Within rMS-RPBEl, the neutral S_Se defect in Al2S2Se (I4_1md) (40-atom simulation cell, with respect to the elemental phases) (remark: doubtful: it includes the strain energy of another functional's geometry) is found to have a defect formation energy of -0.30 eV.

The neutral Vac_Cd defect (site 2 of 4) in Cd4SnS3Te2 (Cm) (30-atom simulation cell, with respect to the elemental phases) was studied in HSE06 (remark: doubtful: it includes the strain energy of another functional's geometry), where its defect formation energy equals 0.99 eV.

The neutral P_i defect in In5N2P3 (Cm) (30-atom simulation cell, with respect to the elemental phases) was studied in PBEsol, where its defect formation energy equals 2.22 eV.

Within PBEsol, the neutral Vac_Ag defect (5-fold site) in Ca-Ag-Ga-Al compound Ca2Ag3Ga4Al (P-4m2) (30-atom simulation cell, with respect to the elemental phases) is found to have a defect formation energy of 0.92 eV.

Within MS-PBEl, the neutral Al_Rh defect in W-Rh-Al compound W2RhAl5 (P4/mmm) (32-atom simulation cell, with respect to the elemental phases) (remark: doubtful: it includes the strain energy of another functional's geometry) is found to have a defect formation energy of -0.69 eV.

Within PET-OMat-S (machine-learned potential), the neutral Vac_Se defect (site 1 of 3) in scandium zinc selenide Sc6ZnSe5 (C2/m) (36-atom simulation cell, with respect to the elemental phases) is found to have a defect formation energy of 3.87 eV.

Within r2SCAN, the neutral Vac_O defect (6-fold site) in sodium yttrium oxide (C2/c) (32-atom simulation cell, with respect to the elemental phases) is found to have a defect formation energy of 7.12 eV.

Within MACE-MPA-0 (machine-learned potential), the neutral Vac_Yb defect (12-fold site) in ytterbium silicide YbSi3 (I4/mmm) (64-atom supercell, Yb-rich conditions) is found to have a defect formation energy of 2.87 eV.

The neutral Cu_i defect in Ag5Hg4P8Cl5 (C2/m) (44-atom simulation cell, with respect to the elemental phases) was studied in r2SCAN+D3(BJ) (remark: doubtful: it includes the strain energy of another functional's geometry), where its defect formation energy equals 0.97 eV.

Within SevenNet-0 (machine-learned potential), a neutral Ni-on-Co antisite in CoNi5Si6 (Pmm2) (48-atom cell, from the pure elements) is found to have a defect formation energy of 0.01 eV.

Within r2SCAN, the neutral Vac_O defect in quadruple perovskite LuFe4Cu3O12 (40-atom simulation cell, with respect to the elemental phases) (remark: doubtful) is found to have a defect formation energy of 2.47 eV.

The neutral Vac_Ti defect (site 2 of 3) in titanium selenide Ti2Se3 (P-31c) (40-atom supercell, Ti-rich conditions) was studied in r2SCAN, where its defect formation energy equals 1.80 eV.